DFT results

According to PBE+U, Li2MnSi2O6 (C2/c, No. 15) has a largest spin moment on one atom of 4.610 μB.
According to PBEsol, TaRuO4 (P21/c, No. 14) (+3.6% strain along the [001] axis, no transverse cell relaxation) has a largest spin moment on one atom of 0.631 μB and a uniaxial stress, positive in tension of 14.38 GPa.
According to r²SCAN+rVV10, Cu2FeGeSe4 (I-42m, No. 121) has a largest spin moment on one atom of 3.278 μB.
At the LDA level, Mn2Co4GeSb (R-3m, No. 166) shows a largest spin moment on one atom of 3.049 μB.
At the PBE+U level, RbKMnF4 (P4/mmm, No. 123) shows a largest spin moment on one atom of 4.660 μB.
At the PBE+U level, Li3CoP2O8 (P21/m, No. 11) shows a largest spin moment on one atom of 3.090 μB.
According to r²SCAN, LiFeGaF6 (P321, No. 150) has a largest spin moment on one atom of 3.720 μB.
According to r²SCAN, La2MnFeO6 (P21/c, No. 14) has a largest spin moment on one atom of 4.020 μB.